{"compound": "Sr2SeTe", "space_group": "R-3m", "method": "DFT (LDA)", "average volume per atom [A^3/atom]": 31.7}
{"compound": "Zr3S5Te", "space_group": "#156", "method": "optPBE-vdW", "DOS within ~0.2 eV of EF [states/eV per atom]": 0.235, "arithmetic mean of the Voigt and Reuss shear moduli [GPa]": 18.86, "VRH Young's modulus [GPa]": 46.64, "C11 [GPa]": 106.6, "C12 [GPa]": 22.01, "C13 [GPa]": 7.90}